Computed values

DFT-PBEsol gives the V_Sn^{×} defect (next to 3 Cu) in CuSn3Sr3 (P-1) (calculated in a cell of 28 atoms) a density of states within about 0.4 eV of the Fermi level of 0.375 states/eV per atom.

TM gives the Si_i^{×} defect in GaLa2Rh3Si4 (P-4m2) (calculated in a cell of 30 atoms) a density of states within about 0.4 eV of the Fermi level of 0.468 states/eV per atom.

MS1 gives a neutral Ti-on-Cu antisite (9-fold site) in MgTiCu4 (P4/mmm) (24-atom cell) a density of states within about 0.4 eV of the Fermi level of 0.522 states/eV per atom, a spin polarisation near the Fermi level of 14.76 % and a largest spin moment on one atom of 1.160 μB.

BEEF-vdW gives GeLa2Rh3 (P63/mmc) a density of states within about 0.4 eV of the Fermi level of 0.681 states/eV per atom.

DFT (r2SCAN) gives Pd2Si (Fm-3m) a density of states within about 0.4 eV of the Fermi level of 0.464 states/eV per atom.

DFT-PBEsol gives the V_Pd^{×} defect in CuInPdRh (F-43m) (calculated in a cell of 32 atoms) a density of states within about 0.4 eV of the Fermi level of 0.387 states/eV per atom.

HISS gives Ge4PdPtV6 (Pm) a density of states within about 0.4 eV of the Fermi level of 0.362 states/eV per atom.

DFT (r2SCAN) predicts that Zn substituting for Co in CoNiCu2 (P-6m2) (25% Zn) has a density of states within about 0.4 eV of the Fermi level of 0.727 states/eV per atom, a spin polarisation near the Fermi level of -47.35 %, a net spin moment of the cell of 6.807 μB and a largest spin moment on one atom of 1.925 μB.